Calculated properties

When the Ge_Si–Oᵢ complex in α-quartz SiO₂ (charge -1, spin 1/2, about C1 symmetry, nucleus: Si with 4 O at 1.60 to 1.62 Å, 4.25 Å from the atom with the most spin) is calculated with DD-PBE0 on HSE06 geometries, the N↑ − N↓ in the atom's Voronoi cell is -0.001 electrons.
When the V_Si–Hᵢ complex in 4H-SiC (4H polytype, charge -1, spin 1, on the hexagonal site of Si, about C3v symmetry, nucleus: Si with 4 C at 1.88 to 1.89 Å, 4.65 Å from the atom with the most spin, mean of 3 alike) is calculated with r2SCAN on HSE06 geometries, the N↑ − N↓ in the atom's Voronoi cell is 0.003 electrons.
We ran r2SCAN on HSE06 geometries on the Al_Si–Cᵢ complex in c-Si (charge 0, spin 1/2, about C2v symmetry, nucleus: Si with 4 Si at 2.36 to 2.37 Å, 4.95 Å from the atom with the most spin, mean of 4 alike) and found that its N↑ − N↓ in the atom's Voronoi cell is 0.002 electrons.
We ran r2SCAN on HSE06 geometries on the point defect Mn_Si in beta-Si₃N₄ [#176] (charge +1, spin 1, about Cs symmetry, nucleus: Si with 4 N at 1.72 to 1.77 Å, 3.11 Å from the atom with the most spin, mean of 2 alike) and found that its N↑ − N↓ in the atom's Voronoi cell is 0.008 electrons.